Within WC, KCaIrH6 in F-43m, #216 is found to have a conduction-band effective mass of 0.59 m0.

HfAgGa in P-6m2, #187 was studied in DFT (r2SCAN), where its in-plane ρ0 × λ (⊥ c) equals 18.08 10⁻¹⁶ Ω m² and its (ρλ)_c equals 9.571 10⁻¹⁶ Ω m².

InGeTe2 in R-3m, #166 was studied in hybrid DFT (HSE06), where its formation enthalpy equals -0.17 eV/atom.

Mo2W2Se3S5 in Cm, #8 was studied in GFN1-xTB (tight binding) (remark: doubtful: it relaxed to a cell whose proportions differ from the given one's by over 8%), where its cell volume per atom equals 18.0 Å³ per atom.

Within PET-OMat-S (machine-learned potential), Cs2LiInCl6 in P-3m1, #164 (uniaxial strain ∥ [1-100]: +1.5%, transverse dimensions constant) is found to have a lowest optical-branch frequency at the BZ center (negative for an imaginary mode) of 26.35 cm^-1.

Within PET-MAD-S 1.6 (machine-learned potential), InAlBSb3 in Cm is found to have a lowest optical-branch frequency at the BZ center (negative for an imaginary mode) of 58.42 cm^-1.

Within hybrid DFT (HSE06), Rb2NaNbSe4 in I-42m, #121 is found to have a conduction-band effective mass of 0.82 m0.

Within BEEF-vdW, Zn3GaAlS6 in R3m is found to have a formation enthalpy of -0.82 eV/atom.

Within PET-OMAD-S (machine-learned potential), Ca3Be2Cu2As4 in P-3m1, #164 is found to have a single-crystal elastic constant C44 of 36.53 GPa, a Poisson's ratio from the Hill-averaged bulk and shear moduli of 0.237, a polycrystalline P-wave velocity of 5.279 km s⁻¹, a shear sound speed (polycrystalline) of 3.099 km s⁻¹ and an elastic-constant Debye temperature TD of 385.7 K.

Within BLYP, InTiAl2Sb4 in I-4, #82 is found to have a net spin moment of 0.13 Bohr magnetons per atom.

NbRhPtAg in I-4m2 was studied in r2SCAN+SOC, where its formation enthalpy equals -0.37 eV/atom.

GaAlB2AsP3 in Pm, #6 was studied in DFT (r2SCAN), where its formation enthalpy equals -0.25 eV/atom.